First-principles data

## Fr2NbSeI4Cl (I4mm)
HSE results
remark: doubtful: it includes the strain energy of another functional's geometry
ΔE_mix vs. I4mm Fr2NbSeCl5 and I4mm Fr2NbSeI5: 13.73 meV per atom